According to B2GP-PLYP-D3(BJ)//ωB97X-D3(BJ), the gas-phase dissociative electron attachment e⁻ + Mn(MeCp)(CO)2 → Mn(CO)2⁻ + MeCp (remark: not checked against measurements; a ground state's spin is unsure; spin-contaminated) has a reaction threshold energy from thermochemistry at 0 K of 3.53 eV.